| Crystal | Space group | Case | Method | Remark | Result |
|---|---|---|---|---|---|
| W (110), bare | - | reaction [C5H14NSi]* + Si2Cl6 → Cl* + [C5H14NSi]Si(SiCl3)Cl2* at a full inhibitor layer of (dimethylamino)trimethylsilane (bound by SiMe3(NMe2) → SiC5H14N* + ½ H2; 2.0 per nm²), surface cell area 1.48 nm² | rev-vdW-DF2//r2SCAN+rVV10 | not checked against measurements; an unconfirmed saddle | transition-state level, with the zero of energy at the separated reactants 0.56 eV; activation barrier from the adsorbed state 0.99 eV |
| wurtzite Al$_{0.75}$Sc$_{0.25}$N co-doped with Ti on 8.33% of cation sites and C on 8.33% of anion sites | - | relaxed lattice parameters and positions (zero stress), one Al$_{32}$Sc$_{12}$Ti$_4$C$_4$N$_{44}$ SQS, no configurational averaging | r2SCAN+rVV10 | - | mass density 3.420 g/cm3; ω$_{eff}$,⊥ of the polar phonons (⊥ c) 617 cm⁻¹; effective frequency of polar phonons polarized along c 486 cm⁻¹ |
| amorphous ternary oxide containing indium and gallium in a mole ratio of 1 to 1 | - | O atom (bonded to 3 In and 1 Ga; 3.48 Å from the defect) at interstitial H (charge +1; as a hydroxyl; nearest metals Ga at 2.5 Å, Ga at 2.7 Å, In at 2.7 Å, In at 2.7 Å and Ga at 2.8 Å) | LAK on r2SCAN geometries | such values missed their lab check; a learned potential made the glass; the sign means little, as η is near 1 | ¹⁷O QCC (C_Q) -2.93 MHz |
| hafnon (HfSiO$_4$) | - | As$_{\mathrm{O}}$ center | DD-RSH-CAM | - | nearest-neighbour distance d$_{NN}$ of As (neighbour: Si), charge 0 2.11 angstrom; off-center distance of the As dopant, charge state 0 0.25 angstrom; nearest-neighbour distance d$_{NN}$ of As (neighbour: Si), charge -1 2.08 angstrom; off-center distance of the As dopant, charge state -1 0.61 angstrom |
| alpha-quartz SiO2 | P3221 | interstitial B | HSE06 | a lower state may be missing; the host's gap may be too narrow; this method missed its lab check | ε(+3/+1) − E$_v$ 2.62 eV; E$_c$ − ε(+3/+1) 5.21 eV; ε(+1/-1) − E$_v$ 4.83 eV; E$_c$ − ε(+1/-1) 3.00 eV; ε(-1/-2) − E$_v$ 7.39 eV; E$_c$ − ε(-1/-2) 0.44 eV |
| gaseous MoO2F⁻ | - | singlet, anion of: fluorodioxomolybdenum | ωB97X-D3(BJ) | - | molybdenum–oxygen distance (centre to ligand) 1.712 angstrom; Mo–F interatomic distance 1.918 angstrom; θ_F-Mo-O 122 °; θ(O–Mo–O) 116 ° |
| near-interface N dangling bond with mixed back bonds (two Si, one Ga) for Si$_3$N$_4$ on polar-oriented GaN | - | a-Si$_3$N$_4$/GaN(0001) Ga-face, interface 1, 1.4 Å into the a-Si$_3$N$_4$ | HSE06 | one site in one model | net spin magnetic moment in charge state -1 0.00 μ_B; N–Si bond length, the shortest bond of the N atom, in charge state -1 1.721 angstrom; intrinsic atomic orbital (IAO) partial charge of N in charge state -1 -1.02 e |
| C–Se pair (neutral atoms, isolated) | - | spin-polarized (unrestricted), lowest state found | scalar-relativistic r2SCAN | - | expectation value of the S² operator with the atoms 0.4 Å apart 2.00; expectation value of the S² operator with the atoms 0.45 Å apart 2.00; expectation value of the S² operator with the atoms 0.5 Å apart 2.00; expectation value of the S² operator with the atoms 0.6 Å apart 2.00; expectation value of the S² operator with the atoms 0.7 Å apart 2.00; expectation value of the S² operator with the atoms 0.8 Å apart 0.00 |